- clean Pd(111) surface, Ge atom (in GeH; bonded to H, and to 3 Pd of the surface) of reacted GeH4 (split into GeH (on Pd) and 3 × H (on Pd)), at a coverage of 0.95/nm²: RPBE ΔSCF on r2SCAN+rVV10 geometries (remark: not checked against measurements; a 3p hole stands in for the 3d one; other products may be lower) core-level Ge 3d5/2 binding-energy shift (relative to Ge bonded to 4 H in gaseous GeH4, after adding the adsorbate-free surface's work function) -2.48 eV